Computed values

r2SCAN meta-GGA predicts that Bi2ZnO6 in P42/mnm has a mean Bader atomic volume of bismuth of 12.8 Å³, a mean Bader atomic volume of zinc of 8.7 Å³ and a mean Bader atomic volume of oxygen of 13.5 Å³.
r2SCAN meta-GGA predicts that monoclinic ScZrSe$_3$ in C2/m has a mean Bader atomic volume of scandium of 10.9 Å³, a mean Bader atomic volume of zirconium of 14.1 Å³ and a mean Bader atomic volume of selenium of 31.3 Å³.
r2SCAN meta-GGA predicts that Mn2Pt3Ga in C2/m has a mean Bader atomic volume of manganese of 10.1 Å³, a mean Bader atomic volume of platinum of 18.9 Å³ and a mean Bader atomic volume of gallium of 11.2 Å³.
r2SCAN meta-GGA gives tetragonal VRhPt$_{14}$ in P4/mmm a mean Bader atomic volume of vanadium of 9.0 Å³, a mean Bader atomic volume of rhodium of 13.2 Å³ and a mean Bader atomic volume of platinum of 15.6 Å³.
r2SCAN meta-GGA gives triclinic Ag$_3$(AsF$_6$)F$_6$ in P-1 a mean Bader atomic volume of silver of 14.9 Å³, a mean Bader atomic volume of arsenic of 5.0 Å³ and a mean Bader atomic volume of fluorine of 14.6 Å³.
r2SCAN meta-GGA predicts that orthorhombic CaMg$_2$Ti$_2$O$_7$ in Cmc2$_1$ has a mean Bader atomic volume of calcium of 10.9 Å³, a mean Bader atomic volume of magnesium of 4.9 Å³, a mean Bader atomic volume of titanium of 6.7 Å³ and a mean Bader atomic volume of oxygen of 13.3 Å³.
r²SCAN+rVV10 gives tetragonal Ca$_2$SnSb$_4$ in P-4m2 a mean Bader atomic volume of calcium of 15.0 Å³, a mean Bader atomic volume of tin of 29.6 Å³ and a mean Bader atomic volume of antimony of 37.4 Å³.
r²SCAN+U gives K4ScPu3O12 in I4/m a mean Bader atomic volume of potassium of 17.5 Å³, a mean Bader atomic volume of scandium of 9.0 Å³, a mean Bader atomic volume of plutonium of 13.8 Å³ and a mean Bader atomic volume of oxygen of 14.6 Å³.
r2SCAN meta-GGA predicts that rhombohedral Na$_4$Sc$_3$AlS$_8$ in R-3m has a mean Bader atomic volume of sodium of 9.0 Å³, a mean Bader atomic volume of scandium of 10.0 Å³, a mean Bader atomic volume of aluminum of 5.1 Å³ and a mean Bader atomic volume of sulfur of 30.3 Å³.
r²SCAN+rVV10 gives monoclinic Au(SeH)Se in C2/m a mean Bader atomic volume of gold of 23.4 Å³, a mean Bader atomic volume of hydrogen of 5.6 Å³ and a mean Bader atomic volume of selenium of 26.1 Å³.
r²SCAN+rVV10 gives Ba3In2P4 in Pnnm a mean Bader atomic volume of barium of 28.4 Å³, a mean Bader atomic volume of indium of 22.3 Å³ and a mean Bader atomic volume of phosphorus of 35.5 Å³.
r²SCAN+rVV10 predicts that monoclinic AsSeI in P2$_1$/c has a mean Bader atomic volume of arsenic of 20.4 Å³, a mean Bader atomic volume of selenium of 28.9 Å³ and a mean Bader atomic volume of iodine of 40.8 Å³.